Simulation summary

formula; symmetry; case; functional; remark; result
amorphous In-Ga-Zn-O (In:Ga:Zn = 1:2:1); -; "Zn atom (bonded to 3 O; to 4 O without the defect; 2.65 Å from the defect) at an O vacancy (charge +2; the missing O was bonded to 1 In, 1 Ga and 2 Zn; nearest metals Ga at 2.5 Å, In at 2.6 Å, Zn at 2.6 Å, Zn at 3.4 Å and Ga at 3.5 Å)"; DFT-r2SCAN; "not checked against measurements; a learned potential made the glass; without the cell's charged background, about 0.2 eV higher per unit of positive charge; with the core hole its sign may differ"; "initial-state Zn 1s binding-energy shift (relative to its element's mean in the defect-free film) 1.20 eV; initial-state Zn 1s binding-energy shift (relative to the same atom without the defect) 1.07 eV"
aluminum nitride (AlN); -; Hf replacing Al complexed with Hf replacing Al, charge 0, spin 1, about Cs symmetry, nucleus: Hf with 5 N at 2.05 to 2.90 Å, part of the defect and with the most spin, mean of 2 alike; DFT-HSE06; "hardly checked against measurements for such a metal; the ground state is unsure; the orbital term is left out, and may be large; the isotropic part lacks core polarization"; "isotropic ¹⁷⁷Hf hyperfine coupling a 58.8 MHz; axial ¹⁷⁷Hf hyperfine coupling b (A∥ = a + 2b) 14.3 MHz"
a-SiO2 at a surface coverage of 4.1 OH/nm²; -; reaction O-H* + MgCp2 → O-Mg(C5H5)* + CpH (first ligand exchange), simulation box cross-sectional area: 1.45 nm2; r2SCAN+rVV10; "one patch of a glass that a learned potential made; the reference surface relaxed to a lower form"; "theoretical gap of the thin slab with its surface states (before the step) 6.16 eV; theoretical gap of the thin slab with its surface states (at the transition state) 3.98 eV"
SiH2* dissociation to SiH* + H* at the (100) surface of iridium; -; -; harmonic transition-state theory on r2SCAN+rVV10//rev-vdW-DF2; "the same calculation in rev-vdW-DF2 missed its lab check on barriers; no saddle was found on the path"; "log10 of the forward rate constant in s⁻¹ (200 °C) 13.0; log10 of the forward rate constant in s⁻¹ (300 °C) 13.0; log10 of the forward rate constant in s⁻¹ (400 °C) 13.1; log10 of the backward rate constant in s⁻¹ (300 °C, per site at unit coverages) -3.9"
loss of Cl from Al(CH3CH(CH2)CH3)3Cl* to form Al(CH3CH(CH2)CH3)3* + Cl* on the IrAl(110) facet with a mixed aluminum–iridium top layer; -; -; rev-vdW-DF2; "this method missed its lab check; a bond is so stretched that an adsorbate may be little more than its pieces; the saddle has no imaginary mode on a rigid slab; the barrier may be too low, as DFT didn't follow the whole path"; activation barrier from the adsorbed reactant 0.55 eV
amorphous form of Ga2O3; -; "O atom (bonded to 3 Ga; 3.96 Å from the defect) at an O vacancy (charge +2; the missing O was bonded to 3 Ga; nearest metals Ga at 2.0 Å, Ga at 2.2 Å, Ga at 2.6 Å, Ga at 3.1 Å and Ga at 3.4 Å)"; DFT-r2SCAN; "such values missed their lab check; a learned potential made the glass"; "quadrupole coupling C_Q of ¹⁷O 5.14 MHz; field-gradient asymmetry η 0.23"
amorphous In-Ga oxide (In:Ga = 1:5); -; O atom (bonded to 1 In and 2 Ga at 1.82 to 2.13 Å), defect-free, quenched sample 6; DFT-r2SCAN; "such values missed their lab check; a learned potential made the glass"; "quadrupole coupling C_Q of ¹⁷O 5.51 MHz; field-gradient asymmetry η 0.77"
vacant O site near the boundary between SiO2 and GaN(1-100); -; distance to interface 1 = 5.4 Å, in a-SiO2, Si coordination number 2; DFT-HSE06; "one site in one model; shallow levels aren't counted"; "stable charge with the Fermi level at the VBM of GaN 2 e; stable charge with the Fermi level at the CBM of GaN 0.00 e"
V_O + F near the interface of a-Hf0.5Zr0.5O2 on a-SiO2; -; at a depth of 0.3 Å in amorphous Hf0.5Zr0.5O2 from interface 1; DFT-HSE06; one site in one model; "net spin moment (charge state +1) 0.00 μB; length of the F atom's shortest bond, to Si (charge state +1) 1.627 Å; intrinsic atomic orbital (IAO) charge of the F atom (charge state +1) -0.50 e"
F-covered HfN(100) at a coverage of 2.5 F atoms/nm², starting from the clean surface; -; periodic surface cell, 0.81 nm² in area; r2SCAN+rVV10; -; "mean Bader charge (added F bonded to 1 Hf) -0.75 e; mean F-Hf bond length (added F bonded to 1 Hf) 1.936 Å"
polar orthorhombic (Pca21) ZrO2 with La on 3.12% of the cation sites and H on 1.56% of the anion sites; -; stress-free, one quasi-random Zr31LaO63H cell, uniform polarization reversal with the polar and spacer layers swapping roles; HSE06 on r2SCAN+rVV10 geometries; not checked against measurements; switching barrier 46.9 meV per formula unit
the reactant complex of the gas-phase ligand exchange MoO2(acac)2 + AlCl3 → MoO2(acac)Cl + Al(acac)Cl2; -; "singlet; acac: acetylacetonate"; ωB97X-V; -; "O-Al distance (additional bond between the two reactants) 1.84 Å; O-Al Mayer bond order (additional bond between the two reactants) 0.67; total Hirshfeld charge on the first reactant's atoms 0.39 e"
4H-SiC; P63mc; Al replacing Si complexed with the F interstitial, at the h site of Si, total magnetic moment 1 μ_B for q = -1 and 0 μ_B for q = -2; DFT-HSE06; "one charge is never the lowest (negative U); the pair isn't bound at some charges; such values missed their lab check"; "effective phonon energy (charge -1, along the -1/-2 configuration coordinate) 36 meV; relaxation energy (charge -2, from the geometry of charge -1) 1.11 eV; Huang Rhys factor (charge -2, from the geometry of charge -1) 18; effective phonon energy (charge -2, along the -1/-2 configuration coordinate) 59 meV; emission width at 0 K (electron capture at charge -1) 0.58 eV"
volume diffusion of Hf in fcc Cu; -; -; RPBE; the same calculation in r2SCAN missed its lab check; activation energy including any defect formation 1.45 eV
atomic Si adsorbed on Si-terminated Mo3Si(110) precovered with 4.4 Cl per nm²; -; slab area 1.35 × 10⁻¹⁴ cm² per cell; rev-vdW-DF2; this method missed its lab check on clean surfaces; "formation energy (against SiH4(g) and H2(g)) -0.43 eV; change in adsorption energy from the clean surface (positive if weaker) 0.14 eV"
monoclinic HfO2; P21/c; La on Hf's site next to interstitial Li, in its lowest form at each charge; DFT-HSE06; "the supercell may bias an open shell's anisotropy; not checked against measurements"; "change in formation energy at a hydrostatic volume change of -1.5% (charge +2, Fermi level at the valence band top) 263 meV; change in formation energy at a hydrostatic volume change of +1.5% (charge +2, Fermi level at the valence band top) -324 meV; change in formation energy at -2% biaxial strain in the (001) plane (charge +2, Fermi level at the valence band top) 418 meV; change in formation energy at +2% biaxial strain in the (001) plane (charge +2, Fermi level at the valence band top) -534 meV; change in formation energy at -1% strain under uniaxial stress along [100] (charge +2, Fermi level at the valence band top) 8 meV; change in formation energy at +1% strain under uniaxial stress along [100] (charge +2, Fermi level at the valence band top) -24 meV"
adsorbate-free Ru (0001) facet; -; "Si atom (in Cl3Si; bonded to 3 Cl, and to Ru of the surface) of the adsorbed product of the step SiCl4 → SiCl3* + Cl*, 0.99 nm⁻² coverage"; RPBE ΔSCF on r2SCAN+rVV10 geometries; "its lab check passed, but had no case like this; the product may have lower forms"; core-level Si 2p3/2 binding energy (from the Fermi level, calibrated to one measured line) 101.31 eV
zinc oxide (ZnO); -; Li replacing Zn complexed with S replacing O, ground-state configuration in each charge state; DD-r2SCAN; not checked against measurements; "lowest principal value of the elastic dipole (positive if it expands the crystal) (charge -1, Fermi level at the valence band top) 6.9 eV; middle principal value of the elastic dipole (positive if it expands the crystal) (charge -1, Fermi level at the valence band top) 7.4 eV; highest principal value of the elastic dipole (positive if it expands the crystal) (charge -1, Fermi level at the valence band top) 8.2 eV"
gas-phase ligand exchange W((CH3)3CN)2(N(CH3)2)2 + Si2H6 → WH((CH3)3CN)2(N(CH3)2) + CH3N(CH3)SiH2SiH3; -; -; transition-state theory with Eckart tunneling on ωB97M-V//ωB97X-D3(BJ); not checked against measurements; "log10 of the rate constant in cm³ molecule⁻¹ s⁻¹ (100 °C, high-pressure limit) -23.0; log10 of the rate constant in cm³ molecule⁻¹ s⁻¹ (200 °C, high-pressure limit) -21.6; log10 of the rate constant in cm³ molecule⁻¹ s⁻¹ (300 °C, high-pressure limit) -20.7; log10 of the rate constant in cm³ molecule⁻¹ s⁻¹ (400 °C, high-pressure limit) -20.0"
reaction Rh(C2H4)2(acac)* → Rh(CH3C(O)CHC(CH2)O)(C2H4)2* + H* on Rh(211) precovered with 5.6 CH3 per nm²; -; 1.78 nm² cell, acac: acetylacetonate; RPBE//rev-vdW-DF2; it binds differently on the clean surface; energy of the transition state less that on the clean surface, both relative to the gas 3.43 eV
tantalum nitride (TaN); P-6m2; Br_i migration, Br on the N site with that atom kicked out in the ground state, along the fastest diffusion direction, [001], HBr and H2 at 1 bar each, assuming a dilute solution and no compound formation; PBEsol + harmonic transition-state theory on rescaled r2SCAN geometries and vibrations; "not checked against measurements; the small cell strains the interstitial, raising its energy; the small cell strains the saddle, raising its energy; a lower path may have been missed; reaching this path from the most stable site may cost more"; "log10 of the permeability in atoms/(m s) (100 °C) -215.7; log10 of the permeability in atoms/(m s) (400 °C) -112.3; log10 of the permeability in atoms/(m s) (800 °C) -64.3"
AlH(CH3) on Al/Sc-terminated Al3Sc(111) with 8.6 preadsorbed Cl atoms/nm²; -; slab area 1.16 × 10⁻¹⁴ cm² per cell; r2SCAN+rVV10//rev-vdW-DF2; "the same calculation in rev-vdW-DF2 missed its lab check on clean surfaces; an adsorbed state may be short-lived"; formation energy (against Al(s) and CH4(g)) 0.00 eV
gas-phase abstraction from Si(CH3)4 by atomic hydrogen to form Si(CH2)(CH3)3 and H2; -; -; transition-state theory with Eckart tunneling on PBE0-D3(BJ)//ωB97X-D3(BJ); -; "log10 of the rate constant in cm³ molecule⁻¹ s⁻¹ (100 °C, high-pressure limit) -13.1; log10 of the rate constant in cm³ molecule⁻¹ s⁻¹ (200 °C, high-pressure limit) -12.5; log10 of the rate constant in cm³ molecule⁻¹ s⁻¹ (300 °C, high-pressure limit) -12.0; log10 of the rate constant in cm³ molecule⁻¹ s⁻¹ (400 °C, high-pressure limit) -11.6"
gallium phosphide (GaP); -; Mg replacing Ga complexed with Si replacing Ga, charge 0, Cs symmetry, local vibrational mode: the highest of 4 found about its light atoms, mainly a stretch of P-Si; DFT-r2SCAN; -; isotope shift of the harmonic wavenumber (³⁰Si in place of ²⁸Si at the defect's Si) -9.1 cm-1